Task: estimate the r2SCAN result for Li2O6RuV (Pc) (bands: r2scan).
Answer: bandwidth W of the frontier d states 2.27 eV, largest transfer integral within the frontier d-band manifold 0.344 eV, dimensionality of the strong-hopping network 2 and on-site energy spread within the frontier d manifold 0.22 eV

Q: What does r2SCAN give for IOV (Pmmn) (bands: r2scan)?
A: The bandwidth W of the frontier d states is 2.30 eV, the largest transfer integral within the frontier d-band manifold is 0.175 eV and the on-site energy spread within the frontier d manifold is 0.36 eV.